First-principles data

Crystal; Space group; Functional; net spin moment [Bohr magnetons per atom]
AlLuO5Sr2; Ima2; r2SCAN; 0.00
Cs2F5HV2; Amm2; HSE06; 0.00
C3Ca3S; Cm; r2SCAN; 0.00
HgPdRhSr; R3m; r2SCAN; 0.00
Cl5CsIr; P2/c; r²SCAN+rVV10; 0.00
Cd2CrO6Os; R3; r2SCAN; 0.00
AcBaHfO6Sc; R3; r2SCAN; 0.00
H3Mn3NSe3; P21/m; r²SCAN+rVV10; 0.00